According to optB86b-vdW, MnRu5Ga4 (P4/mmm) (remark: doubtful: it includes the strain energy of another functional's geometry) has a ΔE_f of -0.2 eV/atom.

At the HISS level, C4H10Cl2N10Zn (C2/c) (at 8 GPa) shows a calculated E_g of 6.3 eV.

At the MACE-MPA-0 (machine-learned potential) level, YRh2GaGe (P4/nmm) shows a lowest zone-center optical phonon frequency (negative if imaginary) of 50.07 cm^-1.

At the HISS level, C4H5N3O5 (P-1) shows an electron effective mass of 3.85 m0.

According to HSE06, Nb5Si3 (I4/mcm) (+3% uniaxial strain along [100], other dimensions held) has a calculated E_g of 0.0 eV. Experimentally, unstrained Nb5Si3 (I4/mcm) has a band gap of 0 eV (metallic, no gap).

According to mBEEF, CaScS2 (R-3m) has a mean density of states in a window of roughly ±0.2 eV centred on E_F of 0.441 states/eV per atom and an average Fermi velocity of 4.888 10⁵ m/s.

At the r2SCAN level, Co3RuNi4Si4 (P-1) shows a volumetric mass density of 7.946 g/cm^3, a mean NN distance of 2.283 Å, a cell parameter a of 6.282 Å, a lattice constant b of 6.284 Å and a c lattice constant of 7.871 Å.

At the PBEsol level, Pt5Ni (P4/mmm) (antiferromagnetic order between adjacent (100) planes) shows a volumetric mass density of 20.09 g/cm^3 and a mean NN distance of 2.659 Å.

According to PBEsol, MgAlInSiO6 (R3) has a V/N of 10 Å³/atom.

At the GLLB-SC level, MgPbSSe (R3m) shows a hole effective mass m_h* harmonically averaged over directions of 0.346 m0.

At the HSE06 level, MoRu3Ni2 (Amm2) (-2% uniaxial strain along [100]) (remark: doubtful: the k-mesh, or the interpolation on it, may be too coarse) shows a mean density of states in a window of roughly ±0.2 eV centred on E_F of 0.717 states/eV per atom.

According to r2SCAN, SrCuO6I (P-31c) has a V/N of 14 Å³/atom.

At the GAM level, PtRuCu2Al6 (P3m1) shows a V/N of 16 Å³/atom.

According to LAK, Co7Sn (Fm-3m) has a net magnetic moment μ of 1.5 μB per atom.

At the HSEsol level, BiSbSe3 (Cc) shows a calculated E_g of 0.6 eV.

At the r2SCAN level, YSc2Al2N5 (R3m) (biaxial ε_∥ = -3%, (0001) plane) shows a strain energy E_s of 33.49 meV per atom and an average in-plane stress (tensile positive) of -17.09 GPa.

According to HSE06, SrPb4Se4S (Immm) (biaxial ε_∥ = -3%, (100) plane) has a V/N of 28 Å³/atom.

At the PBEsol level, Hf3Nb3Pt2 (Pmm2) (-3% [010] uniaxial strain) shows a calculated E_g of 0.0 eV.

According to PET-OMat-S (machine-learned potential), MgLa2SiO6 (R-3) (biaxial ε_∥ = -2.4%, (0001) plane) has a strain energy E_s of 14.46 meV per atom and an average in-plane stress (tensile positive) of -8.874 GPa.

At the HSE06 level, Cu3Ag (Pmm2) shows a mean density of states in a window of roughly ±0.2 eV centred on E_F of 0.233 states/eV per atom.

According to PBEsol, Pb7SSe5Te (R3m) (remark: doubtful: the gap is so narrow that the bands may be inverted) has an electron effective mass of 0.11 m0.

According to PBEsol, CrSbF6 (R-3) (at the lattice parameters of MoSbF6) has a net magnetic moment μ of 0.4 μB per atom.

At the HSE12s level, C8H6N2S6 (P21/c) (under 2 GPa) shows a calculated E_g (direct) of 1.160 eV.

According to WC, ZnMnGe (P4/nmm) (remark: not the ground state) has a net magnetic moment μ of 0.6 μB per atom.